Calculated properties

Q: What does PBEsol (partly with r2SCAN force constants) + T-matrix and Boltzmann transport give for a H dopant on an O site in α-Al2O3 (q = +1, n_def = 1 × 10²⁰ cm⁻³, no scattering by free carriers) (remark: the same calculation in r2SCAN missed its lab check on dopants that give free carriers; the defect's scattering is probably a little low)?
A: The mean phonon-defect scattering rate τ⁻¹ at a frequency of 2 THz is 0.32 ns⁻¹, the mean phonon-defect scattering rate τ⁻¹ at a frequency of 3 THz is 1.7 ns⁻¹, the mean phonon-defect scattering rate τ⁻¹ at a frequency of 4 THz is 5.7 ns⁻¹, the mean phonon-defect scattering rate τ⁻¹ at a frequency of 6 THz is 34 ns⁻¹, the mean phonon-defect scattering rate τ⁻¹ at a frequency of 8 THz is 62 ns⁻¹ and the mean phonon-defect scattering rate τ⁻¹ at a frequency of 12 THz is 89 ns⁻¹.